Simulation summary

FePSe [P2_1/c, No. 14]; r2SCAN meta-GGA; lattice parameter along the a axis 5.710 Å; b 5.684 Å; unit-cell parameter c 5.768 Å
PdPt8 [I4/mmm, No. 139]; r2SCAN meta-GGA; lattice parameter along the a axis 8.345 Å; unit-cell parameter c 3.937 Å; D_calc 20.19 g cm⁻³; mean nearest-neighbour distance 2.776 Å; shortest nearest-neighbor distance 2.776 Å
ordered GeS0.2Se0.6Te0.2 [R3m, No. 160]; r2SCAN meta-GGA; lattice parameter along the a axis 3.948 Å; unit-cell parameter c 53.34 Å
TiHf2Si2 [C2/m, No. 12]; r2SCAN meta-GGA; lattice parameter along the a axis 10.82 Å; b 3.756 Å; unit-cell parameter c 9.694 Å; D_calc 8.820 g cm⁻³; mean nearest-neighbour distance 2.530 Å; lattice parameter β (conventional cell) 118.2 °